a free-standing (101) film of 10 cation layers cut from polar orthorhombic (Pca21) HfO2, polar axis c, bare
functional: r2SCAN on r2SCAN+rVV10 geometries
remark: not checked against measurements; includes the effect of the field from its faces' net charge; it may have no barrier to the lower form; only metastable
excess energy per surface area (mean of both faces, relative to the crystal): 2.188 J/m²
energy relative to the bulk monoclinic (P21/c) phase: 558.7 meV per cation

Pca2_1 ZrO₂ (011) slab in vacuum (8 cation layers), c as polar axis, peroxo groups on both surfaces from 3 additional O per 38 Å² on each
functional: one-shot HSE06 on r2SCAN+rVV10 orbitals and geometries
remark: not checked against measurements; includes the effect of the field from its faces' net charge
excess energy per surface area (mean of both faces, relative to the crystal and free O2 at 0 K): 2.301 J/m²
energy relative to the bulk monoclinic (P21/c) phase and free O2 at 0 K: 741.5 meV per cation

Pca2_1 Hf₀.₅Zr₀.₅O₂ (011) slab in vacuum (6 cation layers), polar axis: c, ordering: alternate Hf and Zr planes, adsorbates: none
functional: LDA on r2SCAN+rVV10 geometries
remark: not checked against measurements; includes the effect of the field from its faces' net charge; it may have no barrier to the lower form; only metastable
excess energy per surface area (mean of both faces, relative to the crystal): 2.001 J/m²
energy relative to the bulk monoclinic (P21/c) phase: 823.6 meV per cation